Simulation summary

[HISS] intact Ga–O bond near the interface of amorphous SiO₂ on a β-Ga₂O₃(-201) substrate, 0.0 Å into the β-Ga2O3 from interface 1, total charge 0, reaction: Ga-O + HCl → Ga-Cl + H-O (remark: one path at one site in one model; the bonds that change differ from those named; not checked against measurements): relative energy of the initial state (zero: separated neutral site and HCl gas molecule) = 0.55 eV, ETS relative to neutral site + HCl(g) = 2.04 eV, final-state energy on the reaction path, measured from the unreacted neutral site and isolated HCl = 0.31 eV